DFT results

Task: estimate the GGA-PBEsol result for the (111) surface of RhNi3 (space group Pm-3m) (4.1 Å film).
Answer: magnetic moment 0.80 μB/atom

Q: What does HSE give for a thin film exposing the (110) face of LiCl (thickness: approx. 12 Å)?
A: The ionization potential is 6.82 eV.

Q: What does TM give for a (101̄0) slab of Hf₂N (space group P3̄m1, no. 164) (thickness t = 8.3 Å) (remark: doubtful: it includes the strain energy of another functional's geometry)?
A: The surface energy is 3.02 J/m2.

Q: What does WC give for Mg substituting for Li in LiRuO3 (space group R-3c) (1 in 8) (remark: doubtful: a missing or small moment may come from starting with too little spin, or none)?
A: The density of states within about 0.4 eV of the Fermi level is 0.614 states/eV per atom.